First-principles data

WSi2 (I4/mmm), (211) surface, outer planes as cut: Si/Si/W/Si at depths of 0.0/0.5/0.9/1.4 Å, axes: 3.2 × 3.2 × 7.9 Å
functional: r2SCAN+rVV10//rev-vdW-DF2
remark: not checked against measurements
work function φ: 5.2 eV
measured: WSi2 (I4/mmm): work function 4.62 eV

alpha-Al2O3, Ga_Al, orientational average, Ga in an off-center position, net defect charge -2, free-carrier scattering omitted
functional: r2SCAN + T-matrix and Boltzmann transport
remark: this method missed its lab check on dopants that give free carriers; the defect's scattering is probably a little low; may not be converged in the phonon mesh
lattice thermal conductivity κ_L (300 K, 1e17 defects/cm³): 39.5 W/m·K
κ_ph (T = 300 K, n_def = 1 × 10¹⁸ cm⁻³): 39.2 W/m·K
lattice heat conductivity for 1 × 10¹⁹ defects per cubic centimeter at 300 K: 36.9 W/m·K
lattice thermal conductivity at 300 K for a defect concentration of 1 × 10²⁰ cm⁻³: 26.7 W/m·K
300 K lattice thermal conductivity at a defect density of 1E21 cm-3: 12.5 W/m·K

BCl3 adsorbed on hydroxylated α-cristobalite SiO2(101) with 4.9 single Si–OH groups per nm², molecular adsorption, coverage 0.61 nm⁻²
functional: RPA+rSE@PBEsol//r2SCAN+rVV10
remark: not checked against measurements
adsorption energy, defined as E(adsorbate/surface) − E(surface) − E(free adsorbate): -0.60 eV

borophosphosilicate glass with a 3:2:14 molar ratio of boron to phosphorus to silicon (model composition Si28B6P4O75), reaction P=O + H2O → P(OH)-OH of one molecule with one P=O bond, reaction at one representative 1.45 Å bond, the attacked phosphorus lying 1.45, 1.56, 1.57 and 1.61 Å from its four bonded O atoms, the double-bonded oxygen joined to 1 P
functional: transition-state theory on r2SCAN+rVV10
remark: not checked against measurements; the glass is a bond-switching model; may be several orders of magnitude too high; no tunnelling or back reaction
log10 of the reaction rate constant k in s⁻¹ at 25 °C, starting from the molecular precursor state beside the bond: -11.2
base-10 logarithm of the per-bond reaction rate in s⁻¹ under equilibrium with the gas phase (p = 1 bar, T = 25 °C): -11.2

O-precovered Mo(110) (θ = 0.5 ML, threefold hollows, 2×1 structure), Mo(CO)6 adsorbed, in-plane cell area 1.12 nm²
functional: optB88-vdW//r2SCAN+rVV10
remark: not checked against measurements
molecular ΔE_ads (negative for binding): -0.56 eV

Cu (111), bare, reaction MoOF4 → MoOF3* + F*, in-plane cell area 0.88 nm²
functional: RPBE//r2SCAN+rVV10
remark: not checked against measurements
ΔE, separated reactants → adsorbed products, annealed surface: 1.26 eV

Au (Fm-3m), substitutional Sb on the Au site at the maximum of the generalized stacking fault energy (GSFE) curve for 1/6[11-2] slip on the (111) plane
functional: RPBE on r2SCAN geometries
remark: not checked against measurements
segregation energy at the site closest to the fault plane (negative = bound): -0.094 eV

amorphous mixed oxide of indium, gallium and zinc in the atomic proportions 1:1:4, Zn atom (bonded to 4 O; 3.77 Å from the defect) at an O vacancy holding one H (charge +1; as H on metal; the missing O was bonded to 4 Zn; nearest metals Zn at 2.0 Å, Zn at 2.0 Å, Zn at 2.0 Å, Zn at 3.0 Å and Zn at 3.4 Å)
functional: r2SCAN
remark: not checked against measurements; a learned potential made the glass; without the cell's charged background, about 0.2 eV higher per unit of positive charge; with the core hole its sign may differ
Zn 1s BE shift (initial state only) vs. mean Zn BE of the defect-free film: 0.00 eV
initial-state chemical shift of the Zn 1s XPS binding energy from the same atom's defect-free value: 0.07 eV